Simulation summary

r2SCAN+rVV10 gives an antipolar Pbca Hf0.5Zr0.5O2 (001) slab in vacuum (6 cation layers) (Miller indices referred to a 10.0 × 5.2 × 5.1 Å cell, alternating Hf and Zr planes, 2 O each replaced by 2 F per surface per 53 Å² cell) (remark: not checked against measurements) a change from the bulk in the spacing between cation layers 1 and 2 (counted from the surface, mean of both faces) of -2.7 %, a change from the bulk in the spacing between cation layers 2 and 3 (counted from the surface, mean of both faces) of -0.2 % and a change from the bulk in the spacing between cation layers 3 and 4 (counted from the surface, mean of both faces) of -0.3 %.
r2SCAN+rVV10 predicts that a freestanding (111)-oriented ZrO2 thin film 5 cation layers thick, cut from the ferroelectric orthorhombic Pca2_1 phase (polar axis along c, each face with 4 extra O in peroxide form per 46 Å² surface cell) (remark: not checked against measurements) has a change from the bulk in the spacing between cation layers 1 and 2 (counted from the polarization's positive face) of 2.0 % and a change from the bulk in the spacing between cation layers 2 and 3 (counted from the polarization's positive face) of 0.4 %.